{"compound": "GdCl2", "space_group": "R3m", "method": "HSE06+D3", "magnetization M [μB/atom]": 2.67}